{"compound": "monoclinic hafnia", "system": "complex formed by a Cu interstitial and Y substituting for Hf (Cu(i)–Y(Hf)), charge +1, spin 1/2, about C1 symmetry, nucleus: Cu with 4 O at 1.90 to 1.92 Å and 2 Hf at 2.55 Å, part of the defect and with the most spin", "method": "PBEsol on HSE06 geometries", "net spin on the atom (in its Voronoi cell) [electrons]": 0.506}
{"compound": "pristine AlN(10-10)", "system": "surface N atom (bonded to 4 Al; 0.1 Å below the adsorbate-free surface's top heavy atom) beside reacted MoF6 (split into F4Mo (on Al and N) and 2 × F (on Al)), coverage = 1.08/nm2", "method": "r2SCAN+rVV10", "remark": "other products may be lower", "shortest bond length N-Al [Å]": 1.87, "longest bond length N-Al [Å]": 1.96}